Q: What does optB88-vdW give for LiNbRhAl (F-43m) (remark: without LO-TO splitting)?
A: The top zone-centre optical mode is 440 cm⁻¹.

Q: What does PET-MAD-S 1.6 (machine-learned potential) give for K5AgO2Po (P4/mmm) (remark: without LO-TO splitting)?
A: The top zone-centre optical mode is 534 cm⁻¹.

Q: What does GGA-PBEsol give for NbRhAu (I4mm)?
A: The mean atomic volume is 16 Å^3/atom.

Task: estimate the DFT-LDA result for La2CuAu3Sb4 (P-4m2) (remark: doubtful).
Answer: N(E) within ~0.2 eV of EF 0.320 states/eV per atom

Q: What does r²SCAN give for Mn2Co4SiGe (P4/mmm) (-2% (001) biaxial strain)?
A: The mean atomic volume is 11 Å^3/atom.

Task: estimate the r²SCAN result for Al4NPSb2 (R3m) (constrained to the Ga4NPSb2 lattice).
Answer: N(E) within ~0.2 eV of EF 0.092 states/eV per atom

Q: What does GGA-PBEsol give for PdCu5P (P4/mmm)?
A: The N(E) within ~0.2 eV of EF is 0.428 states/eV per atom.

Task: estimate the GGA-PBEsol result for Ba2SrRu3O9 (R-3m) (external pressure of 3 GPa).
Answer: N(E) within ~0.4 eV of EF 0.582 states/eV per atom